First-principles data

cyclo-C(CC)CCHCHCH_ads at the Al/Ru-terminated RuAl(110) surface | rev-vdW-DF2 | d_min(C–Ru), adsorbate C to surface Ru 1.92 Å | d_min(C–Al), adsorbate C to surface Al 2.15 Å | longest C-C bond length in the adsorbate 1.50 Å